We ran optB86b-vdW on r²SCAN geometries on the Sb_Zr defect in ZrSi2 in Cmcm (rich limits from the elemental reference phases or the onset of spontaneous vacancy formation, neglecting secondary compound phases) (remark: not checked against measurements) and found that its solution energy (Zr-rich, Sb from bulk Sb) is 5.06 eV and its solution energy (Si-rich, Sb from bulk Sb) is 3.05 eV.

When interstitial Ta in amorphous Si3N4 (net charge +1, Fermi energy at midgap, cell average over ground-state sites) is calculated with r²SCAN+rVV10 on r²SCAN geometries (remark: not checked against measurements; a learned potential made the glass; the guest binds to a flaw of the glass in some cells), the solution energy (against bulk Ta) is 1.24 eV and the solution energy (against a free Ta atom) is -7.07 eV.

We ran PBEsol on r²SCAN geometries on the Pt_O defect in IrO2 in P42/mnm (remark: not checked against measurements) and found that its solution energy (against bulk Pt and O2) is 6.87 eV.

When B bound to the Ni vacancy in Ni2Si in Pnma (lowest of the inequivalent Ni sites, B coordinated by 8 Ni, one Si atom relocated from its own site to an Ni site, vacancy formation included, B from B2H6 releasing H2, removed Ni referenced to the pure element) is calculated with PBEsol on rescaled r²SCAN geometries (remark: not checked against measurements), the solution energy (without zero-point energy) is 2.58 eV and the solution energy (with zero-point energy from r2SCAN) is 2.22 eV.

When an extra Ir atom in amorphous TiO2 (charge +2, Fermi level at mid-gap, mean over cells' lowest sites) is calculated with PBEsol on r²SCAN geometries (remark: not checked against measurements; a learned potential made the glass), the solution energy (against bulk Ir) is 1.40 eV and the solution energy (against a free Ir atom) is -6.97 eV.

When the Co_Zr defect in ZrC in Fm-3m (rich limits from the elemental reference phases or the onset of spontaneous vacancy formation, neglecting secondary compound phases) is calculated with r2SCAN (remark: not checked against measurements), the solution energy (Zr-rich, Co from bulk Co) is 5.02 eV and the solution energy (C-rich, Co from bulk Co) is 3.88 eV.

When the Mo_i defect in TiSi2 in Cmcm is calculated with PBEsol on r²SCAN geometries (remark: not checked against measurements), the solution energy (against bulk Mo) is 3.94 eV.

We ran r2SCAN on interstitial Mo in amorphous CaMgSi2O6 (net charge +4, Fermi energy at midgap, cell average over ground-state sites) (remark: not checked against measurements; a learned potential made the glass) and found that its solution energy (against bulk Mo) is 2.73 eV and its solution energy (against a free Mo atom) is -2.88 eV.

When the Ti_W defect in W in Pm-3n (energetically preferred site among the inequivalent ones) is calculated with RPBE on r²SCAN geometries (remark: not checked against measurements), the solution energy (against bulk Ti) is -0.40 eV.

We ran r2SCAN on interstitial Fe in NbB2 in P6/mmm (remark: not checked against measurements; the ideal crystal is unstable in this method; it pushes an atom of B off its site) and found that its solution energy (against bulk Fe) is 5.38 eV.

We ran r2SCAN on the Cl_i defect in RuTi in Pm-3m (ground-state configuration, Cl adjacent to 2 Ru and 4 Ti, for HCl reacting to give dissolved Cl and free H2) (remark: not checked against measurements) and found that its solution energy (without zero-point energy) is 6.04 eV and its solution energy (with zero-point energy) is 6.07 eV.

We ran optB86b-vdW on r²SCAN geometries on the Nb_i defect in Ta4N3 in I4/mmm (vacancy-ordered B1 superstructure) (remark: not checked against measurements) and found that its solution energy (against bulk Nb) is 8.57 eV.

When Ag on Ni's site in NiSi2 in Fm-3m is calculated with optB86b-vdW on r²SCAN geometries (remark: not checked against measurements), the solution energy (against bulk Ag and bulk Ni) is 3.40 eV.

When interstitial Mo in amorphous Hf2Si2O5N2 (net charge +3, Fermi energy at midgap, cell average over ground-state sites) is calculated with PBEsol on r²SCAN geometries (remark: not checked against measurements; a learned potential made the glass), the solution energy (against bulk Mo) is 2.65 eV and the solution energy (against a free Mo atom) is -4.47 eV.

When interstitial W in amorphous Al3O3N (q = 0, average of the lowest-energy sites of the cells) is calculated with r²SCAN+rVV10 on r²SCAN geometries (remark: not checked against measurements; a learned potential made the glass), the solution energy (against bulk W) is 5.52 eV and the solution energy (against a free W atom) is -2.84 eV.

We ran optB86b-vdW on r²SCAN geometries on the Re_i defect in MoP in P-6m2 (remark: not checked against measurements) and found that its solution energy (against bulk Re) is 7.39 eV.

We ran RPBE on r²SCAN geometries on Zr on Mo's site in MoC in P-6m2 (remark: not checked against measurements) and found that its solution energy (against bulk Zr and bulk Mo) is 0.80 eV.

We ran optB86b-vdW on r²SCAN geometries on the Nb_Ni defect in NiAl in Pm-3m (rich limits from the elemental reference phases or the onset of spontaneous vacancy formation, neglecting secondary compound phases) (remark: not checked against measurements) and found that its solution energy (Ni-rich, Nb from bulk Nb) is 2.57 eV and its solution energy (Al-rich, Nb from bulk Nb) is 1.51 eV.

We ran r2SCAN on an interstitial Mo atom in amorphous hydrogenated silicon carbonitride, a-SiCN:H, containing 21 at.% H (net charge +3, Fermi energy at midgap, cell average over ground-state sites) (remark: not checked against measurements; the glass is a bond-switching model; the guest binds to a flaw of the glass in some cells; the glass settled further in some cells) and found that its solution energy (against bulk Mo) is 4.53 eV and its solution energy (against a free Mo atom) is -1.09 eV.

We ran r²SCAN+rVV10 on rescaled r²SCAN geometries on S bound to the Mo vacancy in MoSi2 in I4/mmm (vacancy creation plus S insertion beside 5 Si, H2S dissociating to supply S and give off H2, removed Mo at the pure element's chemical potential) (remark: not checked against measurements; vacancy energies converge slowly with the cell's size in this crystal) and found that its solution energy (without zero-point energy) is 5.79 eV and its solution energy (with zero-point energy from r2SCAN) is 5.70 eV.

When Cd on C's site in Ta2C in P-3m1 is calculated with optB86b-vdW on r²SCAN geometries (remark: not checked against measurements), the solution energy (against bulk Cd and diamond) is 9.26 eV.

We ran PBEsol on r²SCAN geometries on interstitial Rh in amorphous Y2Si2O7 (q = 0, average of the lowest-energy sites of the cells) (remark: not checked against measurements; a learned potential made the glass) and found that its solution energy (against bulk Rh) is 3.34 eV and its solution energy (against a free Rh atom) is -3.33 eV.

When Cl bound to the Nb vacancy in NbN in P-6m2 (Cl with 6 N and 8 Nb neighbors, including Nb vacancy formation, chemical potentials from gaseous Cl2 for Cl and the pure element for Nb) is calculated with PBEsol on rescaled r²SCAN geometries (remark: not checked against measurements), the solution energy (without zero-point energy) is 6.43 eV and the solution energy (with zero-point energy from r2SCAN) is 6.46 eV.

When I trapped at a vacancy of Co in CoSi in P213 (I next to 6 Co and 7 Si, one Si atom moved from its own site to a site of Co, including the vacancy's formation, I taken from I2 gas, removed Co referred to the pure element) is calculated with r2SCAN (remark: not checked against measurements), the solution energy (without zero-point energy) is 9.98 eV and the solution energy (with zero-point energy) is 10.01 eV.